First-principles data

- Au1 Cl4 Sc1 in #12, at 1.5 GPa: PBE+D3(BJ) lowest optical phonon frequency at Γ (imaginary shown as negative) -83.32 cm-1
- Ge4 Pb3 Sn1 in #25: MACE-MPA-0 (machine-learned potential) lowest optical phonon frequency at Γ (imaginary shown as negative) 28.05 cm-1
- hexagonal diamond silicon, +4.5% biaxial strain in the (0001) plane: MACE-MPA-0 (machine-learned potential) lowest optical phonon frequency at Γ (imaginary shown as negative) 155.8 cm-1
- Al2 In1 N6 Sc3 in #156, at 2 GPa: PET-OMAD-S (machine-learned potential) lowest optical phonon frequency at Γ (imaginary shown as negative) 91.75 cm-1
- In2 O5 Zn2 in #194: MACE-MPA-0 (machine-learned potential) lowest optical phonon frequency at Γ (imaginary shown as negative) 34.60 cm-1
- thorium oxide in #225, +2% biaxial strain in the (001) plane: DFT-r2SCAN lowest optical phonon frequency at Γ (imaginary shown as negative) 243.9 cm-1, average electronic part of the relative permittivity 4.502, polarization-averaged long-wavelength refractive index 2.122, double refraction (n_e − n_o) -0.033; vs lab value: unstrained ThO2 (Fm-3m): electronic permittivity 4.3 (square of refractive index above lattice frequencies), refractive index 2.1113 (at 589 nm)
- Ba1 O2 Se1 Zr1 in #123, at 2.5 GPa: DFT-r2SCAN lowest optical phonon frequency at Γ (imaginary shown as negative) -120.2 cm-1
- Ge1 Si1 in #166, +1% uniaxial strain along [11-20]: Tersoff (force field) lowest optical phonon frequency at Γ (imaginary shown as negative) 141.1 cm-1
- indium monoselenide, 2D form, +3% biaxial strain in its plane: DFT-PBEsol lowest optical phonon frequency at Γ (imaginary shown as negative) 65.60 cm-1
- wurtzite AlAs in P63mc: CHGNet 0.3.0 (machine-learned potential) lowest optical phonon frequency at Γ (imaginary shown as negative) 61.63 cm-1
- Hf1 O6 Pb2 Zr1 in #87: SevenNet-l3i5 (machine-learned potential) lowest optical phonon frequency at Γ (imaginary shown as negative) -86.03 cm-1
- Ge1 O8 Si1 Sn4 in #156: SevenNet-0 (machine-learned potential) lowest optical phonon frequency at Γ (imaginary shown as negative) -185.2 cm-1